First-principles data

CaScCu2 [P4/mmm] by r²SCAN → ρλ product along the least favorable axis 11.8 ×10⁻¹⁶ Ω m²
CaFe5As3 [P21/m] by r²SCAN → ρλ product along the least favorable axis 45.8 ×10⁻¹⁶ Ω m², spin polarisation of the current 32 %
RhPtBi2 [Pm] by r²SCAN → ρλ product along the least favorable axis 15.6 ×10⁻¹⁶ Ω m²
Pd8AuSb2 [Cm] by r²SCAN → ρλ product along the least favorable axis 22.3 ×10⁻¹⁶ Ω m²
Y4PTeS2 [P2/m] by r²SCAN → ρλ product along the least favorable axis 37.4 ×10⁻¹⁶ Ω m²
Zr2NiN [Cmcm] by r²SCAN → ρλ product along the least favorable axis 16.5 ×10⁻¹⁶ Ω m²
CaSn2Se4 [Cmcm] by r2SCAN+rVV10 → ρλ product along the least favorable axis 175 ×10⁻¹⁶ Ω m²
HfZr2PdCu2Al3 [Amm2] by r²SCAN → ρλ product along the least favorable axis 40.3 ×10⁻¹⁶ Ω m²
La2RuRh3Sb4 [P-4m2] by r²SCAN → ρλ product along the least favorable axis 41.2 ×10⁻¹⁶ Ω m²
Y2Rh5Sb3 [Cmc21] by r²SCAN → ρλ product along the least favorable axis 96.2 ×10⁻¹⁶ Ω m²
hcp Ir [P63/mmc] by r²SCAN → ρλ product along the least favorable axis 4.82 ×10⁻¹⁶ Ω m²
MgRh4Zn2Si [P4/mmm] by r²SCAN → ρλ product along the least favorable axis 14.6 ×10⁻¹⁶ Ω m²
CaLa2Ag3 [P4/mmm] by r²SCAN → ρλ product along the least favorable axis 18.1 ×10⁻¹⁶ Ω m²
NbNiPd [Pmmn] by r²SCAN → ρλ product along the least favorable axis 22.5 ×10⁻¹⁶ Ω m²
LaPtZnAl2 [P4/nmm] by r²SCAN → ρλ product along the least favorable axis 31.9 ×10⁻¹⁶ Ω m²
AuIn2Ga2 [P4/mbm] by r²SCAN → ρλ product along the least favorable axis 12.0 ×10⁻¹⁶ Ω m²